DFT results

* Mg on the Si site at the (110) twin boundary in MnP-type NiSi, boundary loaded with 2.94 solute atoms per nm²: r2SCAN shortest Mg–Ni interatomic distance 2.47 Å, shortest Mg–Si interatomic distance 2.56 Å, q<sub>Bader</sub>(Mg solute) 1.60 e, normal expansion relative to the clean grain boundary 0.04 Å